First-principles data

adsorbate-free Cu(111) surface, ordered monolayer of the sulfonic acid C18H38O3S (R-SO3H → RSO3* + ½ H2, R = octadecyl), coverage 5.21 molecules nm⁻², 2 per surface cell; BEEF-vdW on rev-vdW-DF2 geometries (remark: not checked against measurements); per-molecule reaction energy ΔE<sub>r</sub> (from the uncoated surface and gaseous reactant, ΔE<sub>r</sub> < 0 favorable) -1.47 eV; work function of the unfunctionalized surface 4.99 eV